Q: What does HSE06 hybrid DFT give for Zn$_{4}$K$_{10}$Ge$_{4}$SeS$_{16}$ in R3m, no. 160?
A: The enthalpy of formation is -1.06 eV atom⁻¹.

Q: What does r2SCAN meta-GGA give for A15 W$_{3}$Si in Pm$\bar{3}$n, no. 223?
A: The average volume per atom is 14.8 A^3/atom.